LiBa4CuO4(CO3)2 [I-42m] was studied in HSE06, with r²SCAN's spin-orbit correction, where its calculated energy gap of the photodiode's absorbing layer equals 2.75 eV.
arsenopyrite iron arsenide sulfide was studied in HSE06, with r²SCAN's spin-orbit correction, where its calculated energy gap of the photodiode's absorbing layer equals 1.30 eV.